First-principles data

TiWN3 [Cmcm] by a learned potential, which relaxed it where DFT didn't → volume after relaxation with a machine-learning potential only 9.48 Å^3/atom, energy of formation from structural optimisation using only a machine-learning force field -0.697 eV atom⁻¹, energy above the convex hull after relaxation with a machine-learned potential alone 213 meV atom⁻¹
NaTaF4 [P21/c] by r2SCAN+rVV10 → calculated density 5.67 g/cc, E_hull (compound itself excluded from the hull) 338 meV atom⁻¹, crystal binding energy relative to isolated atoms 5.04 eV atom⁻¹
Na2AuBi [Cmme] by r2SCAN+rVV10 → formation energy from the elements -0.38 eV atom⁻¹
BaSi2 [I41/amd], no spin by r²SCAN → calculated density 4.15 g/cc, crystal binding energy relative to isolated atoms 4.18 eV atom⁻¹, N(EF) 0.32 per eV per atom; vs observed: BaSi2 (orthorhombic BaSi2 type, Pnma): density = 3.54 g/cm³
IrPtAl2 [P4/mmm] by r²SCAN → atomic volume 13.9 Å^3/atom
TlFeF4 [P21/c] by PBE → formation energy from the elements -2.09 eV atom⁻¹
LiAg2PS4 [I-42m] by HSE06 → calculated min. direct gap 1.72 eV
K2AgF6 [C2/m] by HSE06 → calculated min. direct gap 2.28 eV, calculated density 3.53 g/cc